First-principles data

Within hybrid DFT (HSE06), an O vacancy with added 2 F near the interface of amorphous HfO2 on amorphous SiO2 (5.5 Å into the amorphous HfO2 from interface 1) (remark: one site in one model; not checked against measurements) is found to have an energy required to remove 2 F as free atoms, with the charge staying at 0 of 12.13 eV and a passivation energy gain relative to 2 free F atoms (positive = bound), for the Fermi level at E_C in a-HfO2 of 12.13 eV.